hydroxylated monoclinic HfO2(-111), with 2.3 terminal OH and 2.3 bridging OH per nm², C atom (in C6H14O2Ti; bonded to H, O and 2 C; C-O 1.42 Å, C-C 1.52 Å) of the adsorbed product of the step O-H* + O-Ti(OiPr)3* → (O)2Ti(OiPr)2* + iPrOH (earlier: Ti(OiPr)4 binds at O-H and loses OiPr as iPrOH), coverage 0.76 per nm² by r2SCAN ΔSCF on r2SCAN+rVV10 geometries (remark: its lab check passed, but had no case like this; the product may have lower forms) → core-level C 1s binding energy (from the vacuum level of the adsorbate-free surface, calibrated to one measured line) 291.65 eV
pristine (10-10) facet of β-phase Si3N4, C atom (in a molecule with no bond to the surface; bonded to 3 H and Ga; C-Ga 1.88 Å) of intact adsorbed GaMe3, 0.76 nm⁻² coverage by r2SCAN ΔSCF on r2SCAN+rVV10 geometries (remark: its lab check passed, but had no case like this; partly dissociated, with a bond stretched by over 18%; at best metastable, as a reacted form is lower; less sure, as electrons probably drifted into a level that the hole pulls down) → core-level C 1s binding energy (from the vacuum level of the adsorbate-free surface, calibrated to one measured line) 290.42 eV
hydroxylated (001) surface of monoclinic ZrO2 with 7.5 bridging OH groups per nm², C atom (in C6H17HfN2O; bonded to 2 H, N and C; one of 2 alike) of the adsorbed product of the step O-Hf(NEtMe)3* + H2O → O-Hf(NEtMe)2(OH)* + HNEtMe (earlier: Hf(NEtMe)4 binds at O-H and loses NEtMe as HNEtMe), 0.93 nm⁻² coverage by PBEsol ΔSCF on r2SCAN+rVV10 geometries (remark: its lab check passed, but had no case like this; the product may have lower forms) → core-level C 1s binding energy (from the vacuum level of the adsorbate-free surface, calibrated to one measured line) 290.21 eV
a-Al2O3 functionalized with OH at 7.2 groups/nm², C atom (in a molecule with no bond to the surface; bonded to 2 H and 2 C) of intact adsorbed (2,4-dimethylpentadienyl)(ethylcyclopentadienyl)ruthenium, 0.90 nm⁻² coverage by r2SCAN ΔSCF on r2SCAN+rVV10 geometries (remark: its lab check passed, but had no case like this; one small patch, and a learned potential made the glass; the surface is metastable, as it has a lower form) → core-level C 1s binding energy (from the vacuum level of the adsorbate-free surface, calibrated to one measured line) 289.96 eV
AlN(0001) with 3/4 ML of F (1 ML = one per top-layer Al atom), C atom (bonded to 3 H and C) of intact adsorbed EtSH, 1.00 nm⁻² coverage by r2SCAN ΔSCF on r2SCAN+rVV10 geometries (remark: its lab check passed, but had no case like this; the slab has an unscreened polarization field; the slab's own field lowers the top's lines by roughly 0.55 eV against the substrate's; a bond of the surface opens) → core-level C 1s binding energy (from the vacuum level of the adsorbate-free surface, calibrated to one measured line) 291.43 eV
bare Co(0001), C atom (in C5H5Co; bonded to H, 2 C and Co; one of 5 alike) of the adsorbed product of the step Co(C5H5)(CO)* → Co(C5H5)* + CO* (earlier: CoCp(CO)2 dissociates at its bond to CO), coverage 1.19 per nm² by PBEsol ΔSCF on r2SCAN+rVV10 geometries (remark: its lab check passed, but had no case like this; the product may have lower forms) → core-level C 1s binding energy (from the Fermi level, calibrated to one measured line) 283.97 eV
α-cristobalite SiO2(101) with 4.9 single silanols per nm², C atom (bonded to 3 H and C; one of 9 alike) of intact adsorbed Al(tBu)3, coverage 0.61 per nm² by HSE06 ΔSCF on r2SCAN+rVV10 geometries (remark: its lab check passed, but had no case like this) → core-level C 1s binding energy (from the vacuum level of the adsorbate-free surface, calibrated to one measured line) 289.27 eV
adsorbate-free Ta(110), C atom (in C3H9Si; bonded to 3 H and Si) of the adsorbed product of the step SiHMe3 → SiMe3* + H*, 0.81 nm⁻² coverage by RPBE ΔSCF on r2SCAN+rVV10 geometries (remark: its lab check passed, but had no case like this; the product may have lower forms) → core-level C 1s binding energy (from the Fermi level, calibrated to one measured line) 283.89 eV
0.25 ML O(hcp)/Ru(0001)-(2×2), C atom (bonded to H and 2 C, and to Ru of the surface; one of 2 alike) of intact adsorbed NiCp2, 0.99 nm⁻² coverage by RPBE ΔSCF on r2SCAN+rVV10 geometries (remark: its lab check passed, but had no case like this; partly dissociated, with a bond stretched by over 18%) → core-level C 1s binding energy (from the Fermi level, calibrated to one measured line) 283.37 eV
bare Ir(111), C atom (bonded to H, 2 C and Hf) of intact adsorbed HfCp(NMe2)3, coverage 0.98 per nm² by RPBE ΔSCF on r2SCAN+rVV10 geometries (remark: its lab check passed, but had no case like this; partly dissociated, with a bond stretched by over 18%) → core-level C 1s binding energy (from the Fermi level, calibrated to one measured line) 283.67 eV
TiN(100) (clean surface), C atom (bonded to 3 H and Si) of intact adsorbed SiMeCl3, 0.86 nm⁻² coverage by RPBE ΔSCF on r2SCAN+rVV10 geometries (remark: its lab check passed, but had no case like this; at best metastable, as a reacted form is lower) → core-level C 1s binding energy (from the Fermi level, calibrated to one measured line) 285.03 eV
MgO(100) (clean surface), C atom (bonded to H and 2 C, and to Mg of the surface) of intact adsorbed hexafluoroacetylacetone (enol), 0.71 nm⁻² coverage by r2SCAN ΔSCF on r2SCAN+rVV10 geometries (remark: its lab check passed, but had no case like this; at best metastable, as a reacted form is lower; a bond of the surface opens) → core-level C 1s binding energy (from the vacuum level of the adsorbate-free surface, calibrated to one measured line) 288.59 eV
hydroxylated hexagonal La2O3(0001), with 10.0 OH per nm², C atom (in CH3AlCl; bonded to 3 H and Al) of the adsorbed product of the step O-H* + AlMe2Cl → O-AlMeCl* + CH4, coverage 0.83 per nm² by PBEsol ΔSCF on r2SCAN+rVV10 geometries (remark: its lab check passed, but had no case like this; one of several forms of this termination; the surface is metastable, as it has a lower form; the product may have lower forms; a little less sure, as it converged slowly) → core-level C 1s binding energy (from the vacuum level of the adsorbate-free surface, calibrated to one measured line) 287.62 eV
bare Ni(111), C atom (in C5MoO5; bonded to O and Mo; one of 2 alike) of reacted Mo(CO)6 (split into C5MoO5 (on Ni) and CO (on Ni)), coverage 1.20 per nm² by PBEsol ΔSCF on r2SCAN+rVV10 geometries (remark: its lab check passed, but had no case like this; other products may be lower) → core-level C 1s binding energy (from the Fermi level, calibrated to one measured line) 285.57 eV
bare (101) surface of anatase TiO2, C atom (bonded to 2 H, C and Al, and to Ti of the surface) of intact adsorbed AlEt3, 0.86 nm⁻² coverage by r2SCAN ΔSCF on r2SCAN+rVV10 geometries (remark: its lab check passed, but had no case like this; at best metastable, as a reacted form is lower) → core-level C 1s binding energy (from the vacuum level of the adsorbate-free surface, calibrated to one measured line) 288.75 eV
adsorbate-free W(110), C atom (in C12H30MoN4; bonded to 3 H and N; one of 4 alike) of reacted Mo(NtBu)2(NMe2)2 (split into C10H24MoN3 (on W) and C2H6N (on W)), 0.67 nm⁻² coverage by PBEsol ΔSCF on r2SCAN+rVV10 geometries (remark: its lab check passed, but had no case like this; other products may be lower) → core-level C 1s binding energy (from the Fermi level, calibrated to one measured line) 285.13 eV
adsorbate-free Mo(110), C atom (bonded to 2 H and 2 C; C-C 1.52 to 1.53 Å) of intact adsorbed BuPO3H2, 0.65 nm⁻² coverage by PBEsol ΔSCF on r2SCAN+rVV10 geometries (remark: its lab check passed, but had no case like this) → core-level C 1s binding energy (from the Fermi level, calibrated to one measured line) 284.88 eV
bare Ge(100) slab with p(2×2) dimer buckling, C atom (in C2H6N; bonded to 3 H and N; one of 2 alike) of the adsorbed product of the step Ti(NMe2)4 → Ti(NMe2)3* + NMe2*, 0.78 nm⁻² coverage by r2SCAN ΔSCF on r2SCAN+rVV10 geometries (remark: its lab check passed, but had no case like this; the product may have lower forms) → core-level C 1s binding energy (from the vacuum level of the adsorbate-free surface, calibrated to one measured line) 289.99 eV
zinc-blende ZnS(110), with one H2S for each top Zn, a third of them split into SH and H, C atom (in C2H8N, which has no bond to the surface; bonded to 3 H and N; one of 2 alike) of reacted HNMe2 (turned into C2H8N (with H from the slab, with no bond to the surface)), coverage 0.82 per nm² by PBEsol ΔSCF on r2SCAN+rVV10 geometries (remark: its lab check passed, but had no case like this; the surface is metastable, as it has a lower form; other products may be lower) → core-level C 1s binding energy (from the vacuum level of the adsorbate-free surface, calibrated to one measured line) 291.48 eV
(100)-oriented Si0.5Ge0.5 in the 2×1 dimer reconstruction with one chemisorbed Cl at every dimer atom, C atom (in C4H10AlO; bonded to 3 H and Al) of reacted AlMe2(OiPr) (split into C4H10AlClO (with Cl from the slab, with no bond to the surface) and CH3 (on Ge)), 0.82 nm⁻² coverage by PBEsol ΔSCF on r2SCAN+rVV10 geometries (remark: its lab check passed, but had no case like this; one random arrangement of the alloy; other products may be lower) → core-level C 1s binding energy (from the vacuum level of the adsorbate-free surface, calibrated to one measured line) 289.16 eV
bare Pt(111), C atom (bonded to 3 F and C; C-F 1.33 to 1.35 Å, C-C 1.53 Å) of intact adsorbed hexafluoroacetylacetone (enol), coverage 0.94 per nm² by RPBE ΔSCF on r2SCAN+rVV10 geometries (remark: its lab check passed, but had no case like this) → core-level C 1s binding energy (from the Fermi level, calibrated to one measured line) 290.69 eV
adsorbate-free Cu(111), C atom (bonded to 2 H, N and C; one of 4 alike) of intact adsorbed Hf(NEtMe)4, 0.67 nm⁻² coverage by PBEsol ΔSCF on r2SCAN+rVV10 geometries (remark: its lab check passed, but had no case like this) → core-level C 1s binding energy (from the Fermi level, calibrated to one measured line) 285.52 eV
non-crystalline Si2N2O with 1.7 NH2, 3.4 OH and 3.4 NH terminations per nm², C atom (in CH3O3S, which has no bond to the surface; bonded to 3 H and S) of reacted MeSO3H (split into CH3O3S (with no bond to the surface) and H (on N)), 0.85 nm⁻² coverage by r2SCAN ΔSCF on r2SCAN+rVV10 geometries (remark: its lab check passed, but had no case like this; one small patch, and a learned potential made the glass; the surface is metastable, as it has a lower form; other products may be lower) → core-level C 1s binding energy (from the vacuum level of the adsorbate-free surface, calibrated to one measured line) 290.14 eV
OH/H-terminated Si(100)-(2×1) (one of each per dimer, all OH on the same side of the dimer row), C atom (in a molecule with no bond to the surface; bonded to 2 O and C) of intact adsorbed EtCOOH, 0.85 nm⁻² coverage by PBEsol ΔSCF on r2SCAN+rVV10 geometries (remark: the surface is metastable, as it has a lower form; at best metastable, as a reacted form is lower; less sure, as electrons probably drifted into a level that the hole pulls down) → core-level C 1s binding energy (from the vacuum level of the adsorbate-free surface, calibrated to one measured line) 293.34 eV